N12-SX run on AgBSe2 (P-1), sheet, 2 layers finished: ionization potential = 5.82 eV
r²SCAN-L run on ordered Cs0.5Na0.5CdSb (11-20) (P-3m1), 9.7 Å thin film finished: ionization potential = 3.53 eV
BEEF-vdW run on BaAl2Te4 (100) (P4/nbm), 8.4 Å thin film finished: ionization potential = 5.79 eV
DFT-r2SCAN run on YInO3 (100) (Pnma), 5.8 Å thin film finished: ionization potential = 5.88 eV
DFT (LDA) run on hexagonal K3Bi (0001) (P63/mmc), 5.4 Å thin film finished: ionization potential = 1.64 eV
MS-PBEl run on ordered Ge0.4Si0.6 (110) (C2/c), slab thickness 4.7 Å, H-passivated finished: ionization potential = 5.44 eV
sX-LDA run on AlBN2 (R3m), (11-20) surface, 5.7 Å film finished: ionization potential = 6.13 eV
DFT (LDA) run on alpha-PbO2 (010), 11.9 Å thin film finished: ionization potential = 7.31 eV
DFT-HSE06 run on Rb2NiH4, (100)-oriented film, thickness t ≈ 9 Å (ordered-cell indices), Cl substitution at the outermost H sites finished: ionization potential = 6.09 eV
rev-vdW-DF2 run on Rh2O3(II), (100) face, 14.5 Å thin film finished: ionization potential = 4.90 eV
HSEsol run on ZnGeO3 (001) (Pnma), 10.0 Å thin film finished: ionization potential = 8.13 eV
MVS run on ScAgSe2 (10-10) (P-3m1), 13.4 Å thin film finished: ionization potential = 5.89 eV